cyclo[C(C)CHCHCHCH]* → cyclo[C(C)CCHCHCH]* + H* on Rh(111) | rev-vdW-DF2 (remark: not checked against measurements) | ΔE$_{rxn}$ (species adsorbed separately): 0.60 eV
reaction Co(tmeda)Cl2* + SiCl3* → Co(tmeda)Cl* + SiCl4* on Co/Si-terminated CoSi(100), tmeda: tetramethylethylenediamine | r²SCAN+rVV10//rev-vdW-DF2 (remark: this method puts whole depositions too far uphill; the energy of spin polarization is rev-vdW-DF2's; the slab's lower magnetic state isn't used) | ΔE$_{rxn}$ (species adsorbed separately): 1.47 eV